1. AlScIn4As4N2 (P3m1, No. 156): r²SCAN atomic volume 23 Å³/atom
2. Al2GaInO6(10-10) surface (P-3m1, No. 164), d_slab = 11.0 Å: GGA-PBE ionization potential (IP) 5.9 eV
3. CuPt-ordered AlGaAs2(11-20) surface (R3m, No. 160), d_slab = 16.0 Å: BLYP ionization potential (IP) 4.8 eV
4. rock-salt yttrium mononitride(001) surface, d_slab = 22.1 Å: GGA-PBE γ_surf 1.0 J/m2